Relaxed structures from a DFT study of the gas-phase insertion MoF5 + SiF2 → Mo(SiF3)F4

They can include metastable forms and fragments. Learned potentials proposed many of the starting structures.

A free molecule (7 F, 1 Mo and 1 Si atoms, doublet), relaxed in ωB97X-D3(BJ):
9
pbc="F F F"
Mo 0.841 0.187 0.803
F 2.259 -0.854 0.435
F 0.016 -1.218 1.737
F 1.565 1.579 -0.221
F 0.242 1.369 2.017
F -0.801 0.741 -2.188
Si -0.937 -0.193 -0.927
F -2.335 0.081 -0.249
F -0.85 -1.692 -1.408

The reactants' complex (7 F, 1 Mo and 1 Si atoms, doublet), relaxed in ωB97X-D3(BJ):
9
pbc="F F F"
Mo -0.458 -0.235 -0.713
F -0.964 1.42 -0.22
F -0.31 -0.546 1.334
F -2.145 -0.893 -0.949
F 0.38 -1.836 -0.778
F -0.28 0.136 -2.492
F 0.934 1.51 2.15
Si 1.427 0.034 1.75
F 1.416 0.41 -0.082
